Computed values

At the DD-PBE0 on HSE06 geometries level, a palladium-for-magnesium substitution (Pd_{Mg}) in rock-salt MgO (charge +1, spin 1/2, about D4h symmetry, nucleus: Mg with 6 O at 2.07 to 2.20 Å, 4.24 Å from the atom with the most spin, mean of 4 alike) shows a quadrupole coupling eQVzz/h of ²⁵Mg of 4.55 MHz and a net spin on the atom (in its Voronoi cell) of 0.001 electrons.